{"formula": "hexagonal PdTe", "case": "biaxially strained by -1.5% in the (0001) plane", "xc": "WC", "electronic DOS in a window of about ±0.2 eV centered on the Fermi energy [states/eV per atom]": 0.496, "avg. Fermi velocity v_F [10⁵ m/s]": 5.842}
{"formula": "NiCuAl", "sg": "P3m1", "xc": "AM05", "electronic DOS in a window of about ±0.2 eV centered on the Fermi energy [states/eV per atom]": 0.538, "avg. Fermi velocity v_F [10⁵ m/s]": 4.864}
{"formula": "L21 YPd2Sn", "xc": "LAK", "electronic DOS in a window of about ±0.2 eV centered on the Fermi energy [states/eV per atom]": 0.489, "avg. Fermi velocity v_F [10⁵ m/s]": 5.401}
{"formula": "titanium hafnium carbide TiHfC2", "sg": "I4_1/amd, No. 141", "case": "at the lattice parameters of TiTaC2", "xc": "PBE", "electronic DOS in a window of about ±0.2 eV centered on the Fermi energy [states/eV per atom]": 0.137}
{"formula": "W2IrPt", "sg": "Pmm2", "xc": "PBEsol", "electronic DOS in a window of about ±0.2 eV centered on the Fermi energy [states/eV per atom]": 0.474, "avg. Fermi velocity v_F [10⁵ m/s]": 5.528, "modulus of rigidity (Hill average) [GPa]": 196.9, "Hill-averaged Young's modulus [GPa]": 496.8, "orientationally averaged unscreened plasma frequency [eV]": 5.408, "mean ρ_0 × λ over crystal directions [10⁻¹⁶ Ω m²]": 10.36}
{"formula": "tungsten silicide W3Si", "sg": "Pm-3n, No. 223", "case": "at the lattice parameters of Cr3Si", "xc": "r2SCAN", "electronic DOS in a window of about ±0.2 eV centered on the Fermi energy [states/eV per atom]": 0.293}
{"formula": "Pt-Al compound Pt2Al3", "sg": "P-3m1, No. 164", "case": "ε = +1% along [0001], all other strain components zero", "xc": "r2SCAN", "electronic DOS in a window of about ±0.2 eV centered on the Fermi energy [states/eV per atom]": 0.163, "orientationally averaged unscreened plasma frequency [eV]": 5.500, "intraband plasma frequency ω_p (E ∥ ab) [eV]": 5.999, "Drude ħω_p (c-axis component) [eV]": 4.330, "mean ρ_0 × λ over crystal directions [10⁻¹⁶ Ω m²]": 17.55, "(ρλ)_ab [10⁻¹⁶ Ω m²]": 14.72}
{"formula": "tungsten platinum silicide WPtSi", "sg": "F-43m, No. 216", "xc": "PW91", "electronic DOS in a window of about ±0.2 eV centered on the Fermi energy [states/eV per atom]": 1.154, "avg. Fermi velocity v_F [10⁵ m/s]": 2.876}
{"formula": "Ti", "sg": "P6/mmm, No. 191", "case": "ε = +1% along [1-100], all other strain components zero", "xc": "LDA", "electronic DOS in a window of about ±0.2 eV centered on the Fermi energy [states/eV per atom]": 0.988, "avg. Fermi velocity v_F [10⁵ m/s]": 2.368, "elastic strain energy [meV per atom]": 0.547, "uniaxial stress σ (positive in tension) [GPa]": 1.993}
{"formula": "MAX-phase Ti2GaC", "xc": "r2SCAN", "electronic DOS in a window of about ±0.2 eV centered on the Fermi energy [states/eV per atom]": 0.319}
{"formula": "Lu-Au-Sn compound LuAuSn", "sg": "F-43m, No. 216", "xc": "PBEsol", "electronic DOS in a window of about ±0.2 eV centered on the Fermi energy [states/eV per atom]": 0.072, "modulus of rigidity (Hill average) [GPa]": 47.26, "Hill-averaged Young's modulus [GPa]": 121.9, "elastic stiffness constant C11 [GPa]": 147.9, "elastic stiffness constant C12 [GPa]": 70.74, "elastic stiffness constant C44 [GPa]": 54.15}
{"formula": "Au-Cu-Al compound AuCuAl", "sg": "F-43m, No. 216", "xc": "PBE", "electronic DOS in a window of about ±0.2 eV centered on the Fermi energy [states/eV per atom]": 0.355, "avg. Fermi velocity v_F [10⁵ m/s]": 11.82}